Calculations on SC16 GaAs (Pa-3) (at 4 GPa) with Tersoff (force field) (remark: doubtful: the result may have an error that comes from the set-up or the analysis) yield a min. optical phonon freq. at Γ (imag. as negative) of 70.54 1/cm.